Calculated properties

| Crystal | Symmetry | Functional | Bulk modulus B$_{0}$ [GPa] |
|---|---|---|---|
| half-Heusler MnIrSn | - | r²SCAN | 132 |
| Re$_{6}$BC$_{3}$ | P$\bar{6}$m2 | r²SCAN | 416 |
| TlAgHgO2 | C2/c | r²SCAN+rVV10 | 36 |
| AuSiAs | Cc | r²SCAN+rVV10 | 83 |
| rock-salt praseodymium nitride | Fm$\bar{3}$m | GGA-PBE | 133 |
| Sc$_{3}$Zr$_{6}$In | P2$_{1}$/m | r²SCAN | 82 |
| Li2BaMgN2 | P-4m2 | r²SCAN | 68 |
| K$_{2}$MnBr$_{6}$ | Fm$\bar{3}$m | r²SCAN+rVV10 | 20 |